First-principles data

## hydroxylated α-cristobalite SiO2(101) (single silanols, 4.9 OH/nm²), band of the Si-O stretch of OH bonded to Si (mixed with the motion of the slab's own bonds; one mode per cell) at the reacting site after the step O-MoCl3(OH)* + H2O → O-MoCl2(OH)2* + HCl (earlier: MoCl5 binds at O-H and loses Cl as HCl, then H2O replaces the grafted group's Cl with OH, releasing HCl), A_cell = 1.6 nm²
r2SCAN+rVV10 results
remark: not checked against measurements; the product may have lower forms
infrared intensity (per cell, field normal to the surface): 31 km/mol